Computed values

HSE12s run on LaFeSi2(001) slab in Cmcm, no. 63, 4.0 Å film finished: magnetic moment = 0.75 μ_B/atom
GGA-PBEsol run on Mg3Pt7, (100)-oriented slab, about 14 Å thick ({110} on the underlying cubic axes), with Zn for the outermost Mg finished: DOS within ~0.2 eV of E_F = 0.690 states/eV per atom
optB88-vdW run on TaNbMo5P7 in P3m1, no. 156 finished: DOS within ~0.4 eV of E_F = 0.435 states/eV per atom
r2SCAN+rVV10 run on Be2H3BO5 in P1, no. 1, freestanding sheet, 1 layer (remark: doubtful) finished: E_vac − E_VBM = 4.58 eV
rev-vdW-DF2 run on LiYI4 in P2/m, no. 10, freestanding sheet, 2 layers finished: electron affinity = 4.29 eV
r2SCAN+D3(BJ) run on Rb2KAt3 in P-3m1, neutral Rb vacancy, 24-atom cell finished: calculated width of the largest electronic gap close to E_F = 3.614 eV, calculated energy gap between occupied and unoccupied states = 0.000 eV
r²SCAN run on Cs2InBiI6 in R-3, (10-10) surface, 5.1 Å film finished: electron affinity = 3.90 eV
PBEsol+D3(BJ) run on Ba4H4Se4I3Br in Cm, no. 8 finished: CBM effective mass = 0.40 m₀
r²SCAN run on Pt2In3 in P-3m1, no. 164, Cr-for-In substitution (Cr_In) (6-fold site), 1 in 18 finished: DOS within ~0.4 eV of E_F = 0.261 states/eV per atom, spin polarization P close to the Fermi level = 14.65 %, total spin moment m_s of the cell = 4.13 μB, maximum atom-resolved spin moment = 3.780 μB
HSE06@PBE run on matlockite-type BaFI(100) slab in P4/nmm, no. 129, 11.5 Å film finished: E_vac − E_VBM = 5.77 eV
r²SCAN run on MoPt3 in P63/mmc, no. 194 finished: unit-cell parameter a = 5.526 Å, unit-cell edge length c = 4.613 Å, density ρ = 18.55 g/cm3, avg. NN distance r_NN = 2.707 Å, mean interatomic distance between molybdenum and its 12 nearest neighbouring atoms = 2.772 Å
GGA-PBEsol run on Ba2CaPt7B2 in C2/m, no. 12, neutral Pt antisite on the Ba site (Pt_Ba), 36-atom cell finished: DOS within ~0.4 eV of E_F = 0.327 states/eV per atom
GGA-PBEsol run on YCo2In in Pmma, no. 51, Ag-for-In substitution (Ag_In), 1 in 8 finished: substitutional energy = 0.36 eV
GGA-PBEsol run on Cs2KLi3Se3O12 in Imm2 (remark: doubtful: the cell and its end members may not have kept one structure) finished: mixing enthalpy with respect to F-43m CsLiSeO4 and F-43m KLiSeO4 = -1.651 meV per atom
GGA-PBEsol run on InAlTe3 in Cc, (010) surface, 12.9 Å film finished: electron affinity = 4.25 eV
r²SCAN run on chalcopyrite copper indium disulfide, Br-for-S substitution (Br_S), 1 in 16 finished: substitutional energy = 1.27 eV